Simulation summary

* GaAl2N3 in I4/mmm, no. 139, uniaxially strained by +3% along [100]: revTPSS (remark: doubtful) orientationally averaged effective hole mass (harmonic average) 0.528 m0
* NaBiSe2 in R-3m: PBE (remark: doubtful) orientationally averaged effective hole mass (harmonic average) 0.753 m0
* beta-cristobalite SiO2 in I-42d, no. 122, uniaxial [001] strain of +2%, laterally clamped: PBEsol orientationally averaged effective hole mass (harmonic average) 2.932 m0, strain energy 1.461 meV per atom, uniaxial stress (+ tensile, − compressive) 1.751 GPa
* CuBr in P63mc, no. 186, lattice parameters set to CuCl values: PBEsol orientationally averaged effective hole mass (harmonic average) 0.463 m0 [expt.: unstrained CuBr (F-43m): hole mass 1.4 m_e (weighted average)]
* RbLuTe2 in R-3m, no. 166: LDA orientationally averaged effective hole mass (harmonic average) 0.279 m0
* Ba3SrN2Br2 in Pm, no. 6: LDA (remark: doubtful) orientationally averaged effective hole mass (harmonic average) 1.541 m0
* rock-salt SrO in Fm-3m, +1% biaxial strain in the (111) plane: PBEsol orientationally averaged effective hole mass (harmonic average) 0.805 m0, strain energy 1.776 meV per atom, mean in-plane stress (negative in compression) 1.801 GPa
* rock-salt KBr: PBE orientationally averaged effective hole mass (harmonic average) 1.444 m0
* CaZn2P2 in P-3m1, no. 164, uniaxial [0001] strain of -3%, laterally clamped: BLYP orientationally averaged effective hole mass (harmonic average) 0.253 m0, strain energy 7.130 meV per atom, uniaxial stress (+ tensile, − compressive) -3.727 GPa
* Cu3LaAl2O6 in C2/m, no. 12: PBE+U orientationally averaged effective hole mass (harmonic average) 1.810 m0
* B1 MgS, under biaxial strain of +2% in the (001) plane: PBE orientationally averaged effective hole mass (harmonic average) 0.492 m0
* AlBN2 in R3m, no. 160, +3% (0001) biaxial strain, out-of-plane dimension fixed: LDA orientationally averaged effective hole mass (harmonic average) 0.779 m0, strain energy 26.90 meV per atom, mean in-plane stress (negative in compression) 17.07 GPa
* CdZnS2 in P-4m2, no. 115: PBEsol orientationally averaged effective hole mass (harmonic average) 0.316 m0, Hill shear modulus 24.27 GPa, Young's modulus E in the Hill approximation 65.24 GPa, elastic modulus C11 108.5 GPa, elastic modulus C12 37.94 GPa
* LiISe3 in P63: PBEsol orientationally averaged effective hole mass (harmonic average) 1.582 m0, Hill shear modulus 2.91 GPa, Young's modulus E in the Hill approximation 7.53 GPa, elastic modulus C11 11.71 GPa, elastic modulus C12 6.32 GPa
* wurtzite CdSe in P63mc, at 4 GPa: LDA orientationally averaged effective hole mass (harmonic average) 0.160 m0 [expt.: CdSe (P63mc) at ambient pressure: hole mass 0.6 m_e]
* Rb3VO8 in I-42m, no. 121: LDA (remark: doubtful) orientationally averaged effective hole mass (harmonic average) 3.562 m0